DFT results

r²SCAN predicts that a (11-20)-oriented ordered In0.25Al0.75As0.5Sb0.5 surface (space group P3m1, No. 156) (film thickness 4.2 Å) has a conduction band minimum below the vacuum level of 3.7 eV.
HSE predicts that the (001) surface of TlFeBr3 (space group Pnma) (15.1 Å film) has a conduction band minimum below the vacuum level of 3.2 eV.